DFT results

r2SCAN+rVV10 run on InPbClF2 in P21/m finished: effective mass of holes in the a direction = 0.78 m_0, effective hole mass parallel to b = 2.5 m_0, mh* (⊥ ab plane) = 25 m_0
r²SCAN run on AlNi3Ca2As4 in P-4m2 finished: interband imaginary permittivity ε″ at 3 eV = 12, interband imaginary permittivity ε″ at 5 eV = 9.2
r2SCAN+rVV10 run on NaSbTe2 in R-3m finished: electric field gradient Vzz at Na = -0.157 ×10²¹ V/m², electric field gradient asymmetry η at the sodium nucleus = 0.00, modulus of the sodium nuclear quadrupole coupling e²Qq/h = 0.395 MHz, highest NQR transition frequency for Na = 0.198 MHz, electric field gradient Vzz at Sb = 1.72 ×10²¹ V/m², electric field gradient asymmetry η at the antimony nucleus = 0.00
r²SCAN run on ZnRh2Ni4 in C2/m finished: bulk resistivity times mean free path along the axis where the product is largest = 11.1 ×10⁻¹⁶ Ω m², spin polarization of the current = 50 %